Simulation summary

1. gas-phase protolysis NiCp2 + CH3C(O)OH → Ni(CH3C(O)O)Cp + CpH: ωB97X-D3(BJ) d(Ni–O) of the new bond in the first product 2.04 Å, MBO of the newly formed Ni–O bond in product 1 0.99, Hirshfeld atomic charge of nickel in product 1 0.32 e, new H–C bond length in the second product 1.11 Å, Mayer bond order of the new H-C bond in the second product 0.92